First-principles data

Formula & Symmetry & Theory & Electronic density of states near the Fermi level (within about 0.2 eV) [states/eV per atom] \\
\hline
LuZrF6 & Fm-3m & MS0 & 1.125 \\